First-principles data

La5Zn3P3O5Br2 [P4/nmm], (100) surface by r2SCAN+rVV10 → γ_surf 1.07 J/m2
Be1 Se2 Zn1 (100) surface [Pmn21, orthorhombic] by r²SCAN → γ_surf 0.37 J/m2
Cl4 Ga1 Nd1 (111) surface [I41/amd, tetragonal] by r2SCAN+rVV10 → γ_surf 0.24 J/m2
Bi1 K1 Mo1 O8 W1 (100) surface [I-4, tetragonal] by r2SCAN+rVV10 → γ_surf 0.64 J/m2
Mn5 O4 (010) surface [Cm, monoclinic] by r²SCAN → γ_surf 0.74 J/m2
Ca1 La2 O6 Zr1 (112) surface [P21/c, monoclinic] by r²SCAN → γ_surf 1.10 J/m2
Pt2 Sb3 (0001) surface [R-3, rhombohedral] by r²SCAN (remark: perhaps lowered by a distortion) → γ_surf 0.64 J/m2
HfW2O6 [P21/c], (010) surface by r²SCAN → γ_surf 1.74 J/m2